Within r2SCAN+rVV10, the Cu_5 cluster on H-terminated Si0.5Ge0.5(100)-(2×1) (one H per dimer atom) (remark: this method missed its lab check; reactions weren't searched for, so a lower one may exist) is found to have an energy of a form that breaks surface bonds, relative to the lowest intact form of -1.91 eV.

Within r2SCAN+rVV10, an Ti cluster (n = 5) deposited on α-cristobalite SiO2(101) with 4.9 Q³ (single) silanols per nm² (remark: this method missed its lab check; reactions weren't searched for, so a lower one may exist) is found to have an energy of a form that breaks surface bonds, relative to the lowest intact form of -8.58 eV.

Within r2SCAN+rVV10, a 4-atom Nb cluster on Si(111), with one CH3 on each top Si atom (remark: this method missed its lab check; reactions weren't searched for, so a lower one may exist) is found to have an energy of a form that breaks surface bonds, relative to the lowest intact form of -5.70 eV.

Within r2SCAN+rVV10, Ru_3 on TiN(111):NH, with NH in all sites of the next N layer (remark: an idealized termination; this method missed its lab check; reactions weren't searched for, so a lower one may exist) is found to have an energy of a form that breaks surface bonds, relative to the lowest intact form of -4.08 eV.